DFT results

When a neutral Cu vacancy (site 2 of 4) in copper zinc germanide (Cu₉Zn₂Ge) [P4/mmm, #123] (cell size N_atoms = 48) is calculated with r²SCAN, the mean outward shift of the defect site's first shell of neighbours is -0.030 Å and the largest shift of a host atom is 0.095 Å.
We ran r²SCAN on a neutral Se antisite on the S site (site 3 of 4) in CdZn₅S₄Se₂ [Pm, #6] (cell size N_atoms = 24) and found that its mean outward shift of the defect site's first shell of neighbours is 0.077 Å and its largest shift of a host atom is 0.093 Å.